{"formula": "AlNi2Pt2", "sg": "C2/m, No. 12", "xc": "r2SCAN", "wavenumber of the lowest-lying optical phonon at the Brillouin zone centre (negative if imaginary) [cm-1]": 110.7}
{"formula": "TiTe2", "sg": "P63mc", "case": "+1.5% biaxial strain in the (0001) plane", "xc": "HSE06+D3(BJ)", "wavenumber of the lowest-lying optical phonon at the Brillouin zone centre (negative if imaginary) [cm-1]": 31.10}
{"formula": "TiMoC", "sg": "Pmn21", "xc": "PBEsol", "wavenumber of the lowest-lying optical phonon at the Brillouin zone centre (negative if imaginary) [cm-1]": 172.2}
{"formula": "NiSi2 (nickel disilicide)", "sg": "Fm-3m, No. 225", "case": "+2.25% biaxial strain in the (110) plane", "xc": "rVV10", "wavenumber of the lowest-lying optical phonon at the Brillouin zone centre (negative if imaginary) [cm-1]": 261.7}